Simulation summary

IF3 (Pnma) / r2SCAN+rVV10 / calculated least direct gap: 2.60 eV / calculated band gap with spin-orbit coupling: 2.53 eV
RaPdF6 (R-3m) / HSE06 / calculated least direct gap: 4.37 eV / calculated band gap with spin-orbit coupling: 4.34 eV / calculated least direct gap with spin-orbit coupling: 4.37 eV